Simulation summary

According to DFT (r2SCAN), La3SnO in Pm-3m (+0.8% biaxial strain in the (001) plane) has a calculated density of 6.991 g/cm3, an average nearest-neighbor distance ⟨dNN⟩ of 2.743 Å, a shortest La nearest-neighbour distance of 2.516 Å, a longest La–neighbour distance in the first coordination sphere of 2.551 Å and a perpendicular strain ε⊥ along the (001) normal of -0.546 %.